| Crystal | Case | Theory | Remark | Result |
|---|---|---|---|---|
| neutral Ca atom interacting with a neutral Ir atom in vacuum | lowest electronic state found, relative to the separate atoms | scalar-relativistic PBE0 | not checked against measurements | interaction energy (0.7 Å apart) 656.9 eV; interaction energy (0.8 Å apart) 383.1 eV; interaction energy (0.9 Å apart) 227.6 eV |
| neutral Fe atom interacting with a neutral Hg atom in vacuum | lowest electronic state found, relative to the separate atoms | scalar-relativistic MP2 | not checked against measurements | interaction energy (0.35 Å apart) 7475.4 eV; interaction energy (0.8 Å apart) 448.1 eV; interaction energy (0.9 Å apart) 273.3 eV; interaction energy (1 Å apart) 173.3 eV; interaction energy (1.2 Å apart) 74.08 eV; interaction energy (1.3 Å apart) 49.84 eV |